At the DD-PBE0 on HSE06 geometries level, the tin–yttrium complex (Sn_{Hf}–Y_{Hf}) in m-HfO₂ (charge +1, spin 1, about C1 symmetry, nucleus: O with 3 Hf at 2.03 to 2.16 Å, 2.76 Å from the atom with the most spin) shows a ¹⁷O Fermi contact term of -4.15 MHz, an anisotropic part b of the ¹⁷O hyperfine interaction (A∥ = a_iso + 2b) of -5.20 MHz, a quadrupolar coupling constant χ of oxygen-17 of -1.30 MHz and an atomic spin population (Voronoi partitioning) of 0.059 electrons.

At the DD-PBE0 on HSE06 geometries level, the carbon–yttrium complex (C_{O}–Y_{Al}) in alpha-Al₂O₃ (charge 0, spin 1, about C1 symmetry, nucleus: O with 4 Al at 1.85 to 1.99 Å, 2.63 Å from the atom with the most spin) shows a ¹⁷O Fermi contact term of -11.3 MHz, an anisotropic part b of the ¹⁷O hyperfine interaction (A∥ = a_iso + 2b) of -4.03 MHz, a quadrupolar coupling constant χ of oxygen-17 of 2.57 MHz and an atomic spin population (Voronoi partitioning) of 0.046 electrons.

At the PBEsol on HSE06 geometries level, Rh on Zr's site in monoclinic ZrO2 (space group P21/c) (charge +1, spin 1, about C1 symmetry, nucleus: O with 1 Rh at 2.14 Å and 3 Zr at 2.17 to 2.45 Å, 2.14 Å from the atom with the most spin) shows a ¹⁷O Fermi contact term of -1.32 MHz, an anisotropic part b of the ¹⁷O hyperfine interaction (A∥ = a_iso + 2b) of -3.46 MHz, a quadrupolar coupling constant χ of oxygen-17 of -4.11 MHz and an atomic spin population (Voronoi partitioning) of 0.037 electrons.